Task: estimate the DFT-r2SCAN result for a (0 1 0)-oriented surface of Nb2WVO8 (niobium tungsten vanadium oxide) (space group Cmm2, No. 35) (6.8 Å film) (remark: not the ground state).
Answer: surface energy 1.0 J/m²

Q: What does DFT-PBE give for a (0 0 1)-oriented surface of monoclinic AlNbO4 (space group C2/m, No. 12) (6.2 Å film)?
A: The ionization potential is 6.9 eV.

Q: What does DFT-r2SCAN give for a (0001)-oriented surface of alpha-quartz GeO2 (19.0 Å film)?
A: The calculated smallest direct gap is 4.336 eV.
As measured, bulk GeO2 (hexagonal, quartz type, P3121) has a band gap of 6.6 eV.

Task: estimate the DFT-PBEsol result for a bromine substitutional on selenium in a sheet of VSe2 (vanadium selenide) (7.14% Br) (remark: doubtful).
Answer: work function 5.2 eV

Q: What does DFT (LDA) give for a neutral oxygen vacancy defect in InLiO (indium lithium oxide) (space group Cmmm, No. 65) (under -0.8% of biaxial strain in the (110) plane (on the ordered crystal's own axes), 24-atom cell)?
A: The mean outward shift of the defect site's first shell of neighbours is 0.152 Å and the largest shift of a host atom is 0.209 Å.

Q: What does DFT-PBE give for a (11-20)-oriented surface of GaAlAsSb (space group P3m1, No. 156) (8.5 Å film)?
A: The mean distance to the nearest neighbour is 2.519 Å, the distance between the film's outermost nuclei is 7.237 Å and the shortest distance between two atoms is 2.440 Å.

Q: What does HSE06@PBE give for a (1 1 0)-oriented surface of ordered Sn0.5Si0.5O2 (space group C2221, No. 20) (5.1 Å film)?
A: The calculated smallest direct gap is 4.656 eV.

Q: What does DFT (LDA) give for Mg2SnGeN4 (space group Pc, No. 7) (remark: doubtful: it includes the strain energy of another functional's geometry)?
A: The energy of formation is -0.8 eV per atom.